Calculated properties

hydroxylated α-Al2O3(0001), with 15.3 bridging OH per nm², Al atom (bonded to 3 O and Al of the surface) of the adsorbed product of the step O-H* + (O)2AlCl* → (O)3Al* + HCl (earlier: AlCl3 monomer binds at O-H and loses Cl as HCl, then the grafted group loses Cl as HCl to another O-H), coverage 0.73 per nm²
functional: r²SCAN ΔSCF on r²SCAN+rVV10 geometries
remark: its lab check passed, but had no case like this; its calibration, in a metal, may not carry over; the product may have lower forms
Al 2p3/2 XPS binding energy referred to the vacuum level of the surface before adsorption and calibrated to a single measured peak: 77.43 eV